Computed values

* Si(110), with one H on each top Si atom, then modified (added HF: 4.8 per nm²), recoil ejection of SiF3 from the surface, kick along the outward normal to the group SiF3 as a whole, which has 1 Si-Si bond to the surface and whose Si lies 1.43 Å below the highest atom, 1.25 nm² cell at 0 K: r2SCAN molecular dynamics (remark: not checked against measurements) est. post-escape outward K.E. of SiF3 (recoil energy 5.905 eV) 0.09 eV